{"compound": "SrClBr", "space_group": "R-3m", "system": "+0.5% biaxial strain in the (11-20) plane", "method": "PBEsol", "strain energy [meV atom⁻¹]": 0.210, "avg. in-plane stress (+ = tension) [GPa]": 0.222}
{"compound": "Au₂ZnSiS₄", "space_group": "Pmn2₁", "system": "ε_biax = -3.6% in the (001) plane", "method": "PET-OMAD-S+D3(BJ) (machine-learned potential)", "remark": "doubtful: it relaxed to a cell whose proportions differ from the given one's by over 8%", "cell volume per atom [Å3/atom]": 18.6}
{"compound": "Ag₂HgGeTe₄", "space_group": "I4̄", "system": "ε_biax = +0.75% in the (001) plane", "method": "PBEsol", "remark": "without LO-TO splitting", "top zone-centre optical mode [1/cm]": 204}
{"compound": "barium metaphosphate (BaP₂O₆)", "space_group": "P3̄1m", "system": "keeping the RaP₂O₆ lattice", "method": "DSH", "computed smallest valence-to-conduction band gap at the same k-point [eV]": 8.367}
{"compound": "Sc2RuNi", "space_group": "P4/mmm", "system": "at 5 GPa", "method": "r²SCAN", "remark": "doubtful", "mean Fermi velocity ⟨v_F⟩ [10⁵ m/s]": 4.160}
{"compound": "Ir8CoRu", "space_group": "P4/m", "method": "AM05", "density of electronic states g(E) within roughly 0.4 eV on either side of the Fermi level [states/eV per atom]": 1.023, "excess enthalpy over a mechanical mixture of I4/m Ir₄Co and I4/m Ir₄Ru [meV atom⁻¹]": 5.042}
{"compound": "Ti₃Ni₂Zn₃", "space_group": "P6̄2m", "system": "keeping the Ti₃Ni₂Au₃ lattice", "method": "HSE06", "computed bandgap energy [eV]": 0.00}
{"compound": "rubidium hexabromostannate (Rb₂SnBr₆)", "space_group": "I4/m", "method": "PBEsol", "static dielectric constant ε_0": 7.8}
{"compound": "WAlC₂", "space_group": "P3m1", "method": "HSE06", "heat of formation [eV/atom]": 0.35}
{"compound": "BeZn₃SeTe₃", "space_group": "Amm2", "method": "PBEsol", "lowest optical phonon frequency at Γ (imaginary shown as negative) [1/cm]": 45.53}
{"compound": "Rb₂ZnI₃Cl", "space_group": "Immm", "method": "PBEsol", "electron effective mass m* [m₀]": 0.43}
{"compound": "AuAl", "space_group": "P6₃/mmc", "method": "PBEsol", "in-plane ρ_0 × λ (⊥ c) [10⁻¹⁶ Ω m²]": 8.928, "ρλ product along [001] [10⁻¹⁶ Ω m²]": 10.33}
{"compound": "Ca2PbTe3", "space_group": "Immm", "method": "optPBE-vdW", "cell volume per atom [Å3/atom]": 34.0}
{"compound": "NaAcSeTe", "space_group": "R3m", "method": "r²SCAN", "cell volume per atom [Å3/atom]": 33.8}
{"compound": "ScInAl₂N₄", "space_group": "P2/m", "system": "P = 2 GPa", "method": "WC", "cell volume per atom [Å3/atom]": 10.0}
{"compound": "SrPdF6", "space_group": "R-3m", "method": "r²SCAN", "remark": "doubtful: two programs disagree under PBEsol", "lowest optical phonon frequency at Γ (imaginary shown as negative) [1/cm]": -63.31}